Simulation summary

We ran DFT (LDA) on AgO2Sr (space group C2/m, #12) (remark: doubtful: it includes the strain energy of another functional's geometry) and found that its formation energy is -1.7 eV per atom. We ran vdW-DF3-opt1 on CaAg6Ga4 (space group P-6m2) and found that its formation energy is -0.2 eV per atom. When Hf2Zr2GaSi (space group C2) is calculated with hybrid DFT (HSE06), the formation energy is -0.7 eV per atom. When HfO8Ti3 (space group Immm, #71) is calculated with DFT (PBEsol), the formation energy is -3.2 eV per atom. We ran hybrid DFT (HSE06) on CrMn3Nb2Ru6 (space group C2/m, #12) (remark: doubtful: it includes the strain energy of another functional's geometry) and found that its formation energy is -0.2 eV per atom. We ran PET-MAD-S 1.6+D3(BJ) (machine-learned potential) on GaAl4N5 (space group I-4) and found that its formation energy is -1.5 eV per atom. We ran DFT (PBEsol) on GaHf2Zn2 (space group Cmmm, #65) and found that its formation energy is -0.3 eV per atom. When BBrCl4La4 (space group C2/m, #12) is calculated with hybrid DFT (HSE06) (remark: doubtful: it includes the strain energy of another functional's geometry), the formation energy is -1.8 eV per atom.